- BaNi2F6 (Pnma): r²SCAN+U fit to orders magnon bandwidth by the fit to orders 27 meV, Curie-Weiss temperature by the fit to orders -106 K, magnon speed by the fit to orders 12.8 km/s, mean-field Néel temperature by the fit to orders 105 K
- Rb2CrI2Cl2 (Cmce): r²SCAN+rVV10 fit to orders magnon bandwidth by the fit to orders 95 meV, Curie-Weiss temperature by the fit to orders 369 K